- m-zirconia, Mg(Zr), M_tot = 1 μ_B at q = +1, M_tot = 0 μ_B at q = 0: r2SCAN meta-GGA (remark: the same atoms are lower as another defect; such values missed their lab check) accepting-mode phonon energy ħΩ for charge state +1, along the +1/0 configuration coordinate 31 meV, energy released on relaxing charge state 0 from the equilibrium geometry of charge state +1 to its own 1.19 eV, Huang–Rhys factor on the q = 0 potential energy surface, starting from the q = +1 structure 29, accepting-mode phonon energy ħΩ for charge state 0, along the +1/0 configuration coordinate 36 meV, PL band width W(0 K) for electron capture by the +1 state 0.59 eV
- wet-etch step in which HCl in water breaks the Ga-N bond of the GaN cluster model Ga(OH)F(H2O)-NHGa(OH)2(H2O), 3 extra explicit H2O, [preassociated etchant] = 1 M, via initial coordination of the entering group to the metal: ωB97M-V/SMD//B3LYP-D4 (remark: this method missed its lab check; includes the metal's uptake of water; the metal may hold too few waters; forms with a further bridge, which can be much lower, were left out) electronic complexation energy (reactant complex minus separated reactants) -118.0 kJ/mol, ΔE‡_el (separated reactants → TS1, Ga-Cl bond formation) -88.0 kJ/mol, Eel(intermediate) − Eel(separated reactants) with the bond intact and a new non-H2O ligand on the metal -116.2 kJ/mol, electronic energy of the second saddle point (Ga-N breaking) relative to the separated-reactant asymptote -54.1 kJ/mol, ΔE_elec of the product complex vs. separated reactants -130.5 kJ/mol
- amorphous In-Ga-Zn oxide (In:Ga:Zn = 2:1:1), In atom (bonded to 5 O; 3.11 Å from the defect) at an O vacancy holding two H (charge 0; as two H on metals; the missing O was bonded to 3 In; nearest metals In at 1.9 Å, In at 2.1 Å, In at 2.3 Å, In at 3.1 Å and Ga at 3.4 Å): r2SCAN meta-GGA (remark: not checked against measurements; a learned potential made the glass; with the core hole its sign may differ) initial-state chemical shift of the In 1s binding energy from its mean in the defect-free film 0.11 eV, change in the atom's initial-state In 1s binding energy on introducing the defect 0.08 eV
- Ge (germanium), In(Ge)-V(Ge) complex, at the measured lattice, charge 0, spin 1/2, about C2h symmetry, nucleus: Ge with 4 Ge at 2.44 to 2.45 Å, 4.13 Å from the atom with the most spin, mean of 4 alike: r2SCAN on HSE06 geometries (remark: probably depends on the cell's size; sensitive to the k-mesh; the isotropic part lacks core polarization) isotropic ⁷³Ge hyperfine constant -7.63 MHz, uniaxial part (A∥ − A_iso)/2 of the Ge-73 hyperfine tensor -0.86 MHz
- the aqueous conversion of [Cd(C6H5O7)(OH)(H2O)]²⁻ (roughly trigonal bipyramidal, singlet, ligand bound by 1 alcohol OH and 2 carboxyl O, protonated at coordinated alcohol O) to [Cd(C6H5O7)(OH)]²⁻ (tetrahedral, singlet, ligand bound by 1 alcohol OH and 2 carboxyl O, protonated at coordinated alcohol O), balanced by liquid water; ligand, in any protonation state: citrate: PBE0-D3(BJ)/SMD//B3LYP-D4 with no outer waters (remark: not checked against measurements) change in standard Gibbs free energy at 25 °C -5.4 kJ/mol
- gaseous VO(OEt)3, name: triethoxooxovanadium: ωB97X-D3(BJ) zero-point energy EZP 5.907 eV
- interstitial Ga near the interface of amorphous Al2O3 on amorphous InGa3Zn2O8, 5.2 Å into the amorphous Al2O3 from interface 2, bonded to 4 O at charge +3, bonded to 1 O at charge +1, Fermi level at the VBM of amorphous InGa3Zn2O8, against α-Ga: r2SCAN meta-GGA (remark: one site in one model; not checked against measurements) ΔEf, charge state +3 -5.15 eV, ΔEf, charge state +2 -2.53 eV, ΔEf, charge state +1 -0.34 eV
- bilayer of GaSe-type GaInTe2 (Te-Ga-In-Te from the bottom) in AbbA BccB stacking, stacking written from the bottom layer up, anion sites capitalized: HSE06 on r2SCAN+rVV10 geometries (remark: not checked against measurements) VB maximum position w.r.t. the vacuum above the slab (at 0.12 of the Γ→K segment) -5.527 eV, layer-projected weight of the valence band maximum (VBM) on layer 1 from the bottom 41 %, layer-projected weight of the valence band maximum (VBM) on layer 2 from the bottom 59 %, Γ-point CB edge position vs. top vacuum level -3.964 eV, fraction of the CBM state localized on layer 1 from the bottom 65 %, fraction of the CBM state localized on layer 2 from the bottom 35 %
- zinc-blende ZnSe (F-43m), As on Se's site, net spin 1 μB at charge 0 and 0 μB at charge -1: r2SCAN meta-GGA mass-weighted displacement ΔQ between charge states 0 and -1 2.25 amu^½ Å, maximum atomic displacement between charge states 0 and -1 0.11 Å
- Si(100)-(2×1):H,OH with one of each on every dimer and all OH along the same edge of the row, surface O atom (bonded to H and Si, and to Al of the adsorbate; donating an H bond to O; level with the adsorbate-free surface's top heavy atom) beside intact adsorbed Al(NMe2)3, 0.85 nm⁻² coverage: HSE06 ΔSCF on r2SCAN+rVV10 geometries (remark: its lab check passed, but had no case like this; the surface is metastable, as it has a lower form; at best metastable, as a reacted form is lower) O 1s core ionization energy (relative to the vacuum level of the surface with no adsorbate, calibrated using one experimental peak) 537.50 eV
- Mo in place of one Si atom 1.6 Å below the Ni/Si-terminated NiSi(010) surface, axes b < a < c: r2SCAN+rVV10 on rescaled rev-vdW-DF2 geometries (remark: the same calculation in rev-vdW-DF2 missed its lab check on pure metals; a host atom moved far off its site; metastable, as a structure with a displaced host atom lies lower) substitution energy of Mo for Si relative to bulk Mo and bulk Si 1.78 eV, segregation energy relative to the equivalent site 5.0 Å below the surface (negative if this site is favored) -1.29 eV
- inward fluorine diffusion at IrSi(011) (Si-terminated), cell axes with b < a < c, weakest-bound atom of 5.1 F/nm² adsorbed (4 per cell), the other adatoms kept on the surface, from the most stable site within the top 2.15 Å to the most stable site 2.15–4.3 Å below the surface: RPBE + harmonic transition-state theory on rescaled rev-vdW-DF2 geometries and vibrations (remark: not checked against measurements; a host atom moved far off its site; a whole plane shifted sideways, so it may depend on the slab's size) log₁₀(k/s⁻¹) at 200 °C -3.6, log₁₀(k/s⁻¹) at 300 °C -0.8, log₁₀(k/s⁻¹) at 400 °C 1.1
- 2H-molybdenum disulfide (P63/mmc, no. 194), N(S)-W(Mo) complex, 2H polytype, at the measured lattice, charge 0, Cs symmetry, local vibrational mode: the highest of 3: HSE06 hybrid DFT ν_harm 622 cm⁻¹
- V_Al near the interfaces of SiO2 on polar-terminated Al0.25Ga0.75N, 3.1 Å into the Al0.25Ga0.75N from interface 1, the metal face, (0001), of Al0.25Ga0.75N against SiO2, at a site bonded to 4 N, Fermi level at the VBM of Al0.25Ga0.75N, against fcc Al: HISS (remark: one site in one model; not converged with the cell's size; a hybrid's energy for a metal is a doubtful reference; not checked against measurements) ΔEf, charge state -2 13.27 eV
- amorphous In-Ga-Zn oxide (In:Ga:Zn = 5:1:3), metal with a share of the trapped electrons at an O vacancy holding one H (charge -1; with two electrons trapped on metals): r2SCAN meta-GGA (remark: such values missed their lab check, which had only other elements; a learned potential made the glass; most sites may ionize in a larger cell; most sites are probably less stable than at charge +1) 30-site mean of the magnitude of C_Q = eQV_zz/h for In-115 where the atom in question is In 249 MHz, min. absolute ¹¹⁵In QCC (C_Q, 30 In sites) 86 MHz, highest absolute value of C_Q(¹¹⁵In) across 30 sites occupied by indium 415 MHz, 1σ spread in the magnitude of C_Q(¹¹⁵In) across 30 In sites 86 MHz, ¹¹⁵In C_Q magnitude (mean of the 20 sites with 4 O neighbors) 238 MHz, ¹¹⁵In C_Q magnitude (mean of the 6 sites with 5 O neighbors) 191 MHz
- reaction Al(CH3)2Cl* → Al(CH3)Cl* + CH3* on Al-terminated Al3Ta(110) whose surface already holds 8.6 CH3O per nm², cell cross-section 1.4 nm^2: RPBE//rev-vdW-DF2 (remark: the layer has a lower arrangement that the search missed; the surface itself rearranges; the layer rearranges into a higher form than its reference, and a lower one may exist; the clean surface was searched harder than the layer; it binds differently on the clean surface; the clean surface's value is doubtful) transition-state destabilization relative to the clean surface, both energies referenced to the gas (positive = less stable) 2.97 eV
- β-ZrF4(-111), ligand transfer F* + SnCl4 → Cl* + SnFCl3, which hands Cl to a top Zr atom (originally bonded to 6 F), 1.80 nm² cell: r2SCAN+rVV10 (remark: the saddle may be that of another motion) Bader atomic charge of the reacting zirconium atom in the transition-state structure 2.82 e, Bader atomic charge of the reacting fluorine atom in the transition-state structure -0.74 e, Bader atomic charge of the reacting tin atom in the transition-state structure 2.24 e, Bader atomic charge of the reacting chlorine atom in the transition-state structure -0.60 e
- hexagonal Pd2Si (palladium silicide) (P-62m, no. 189), solute Y atoms, chemical-potential range limited by precipitation of the pure elements or by vacancies forming spontaneously, without other compounds as competing phases: RPBE on r2SCAN geometries (remark: the same calculation in r2SCAN missed its lab check) equilibrium activation energy Q for diffusion via Pd vacancies in the Pd-rich limit, measured from its lowest-energy site 3.65 eV, Q (V_Pd mechanism, equilibrium, Si-rich, from the most stable site) 1.31 eV
- sapphire (alumina), Ru(i), charge 0, spin 1, about S6 symmetry, nucleus: Al with 6 O at 1.84 to 1.98 Å, 3.69 Å from the atom with the most spin, mean of 6 alike: HSE06 hybrid DFT (remark: the ground state is unsure; the isotropic part lacks core polarization) ²⁷Al Fermi contact coupling A_iso 3.26 MHz, axial part b of the aluminum-27 hyperfine interaction (A∥ = A_iso + 2b) 0.49 MHz
- reaction Ir(C2H4)2(Cp)* → Ir(C2H4)2* + (Cp)* on Ir(211) precovered with 7.7 NH per nm², cell cross-section 1.82 nm^2: harmonic transition-state theory on RPBE//rev-vdW-DF2 (remark: may be too fast, as any rise to the separated fragments isn't counted) decadic logarithm of the reactive sticking coefficient at 300 °C in the absence of blocking by the layer -32.1
- CuCl surface with (110) orientation, reaction Cu* + Cl* + Hacnac(g) → Cu(acnac)* + HCl(g) (acnac = 4-iminopent-2-en-2-olate) at a top Cu atom (originally bonded to 3 Cl), 1.60 nm^2 surface supercell: RPBE//r2SCAN+rVV10 (remark: not checked against measurements; the whole slab distorted, so it may not be the real surface) reaction energy for uptake of the ligand 1.27 eV
- the gas-phase dissociation Hf(OMe)4(PMe3) → Hf(OMe)3(PMe3) + OCH3: r2SCAN-D4//ωB97X-D3(BJ) (remark: not checked against measurements) bond cleavage energy at 0 K 4.77 eV
- SiH2Cl2(ads) → SiHCl2(ads) + H(ads) on Mo3Si(110) (Si termination, Br precoverage 7.4 nm⁻²), cell cross-section 1.35 nm^2: rev-vdW-DF2 (remark: this method missed its lab check on clean surfaces' barriers; an adsorbed state may be short-lived; the saddle has no imaginary mode on a rigid slab; the layer rearranges into a higher form than its reference, and a lower one may exist) reverse reaction barrier with respect to separately adsorbed products 0.17 eV
- uncovered (100) face of copper, C atom (in C6H5CoO; bonded to O and Co, and to 2 Cu of the surface) of the adsorbed product of the step CoCp(CO)2 → Co(C5H5)(CO)* + CO*, 0.99 nm⁻² coverage: RPBE ΔSCF on r2SCAN+rVV10 geometries (remark: not checked against measurements; the product may have lower forms) C 1s binding energy plus the adsorbate-free surface's work function, minus the 1s binding energy of C bonded to O and Co in gas-phase CoCp(CO)2 -2.63 eV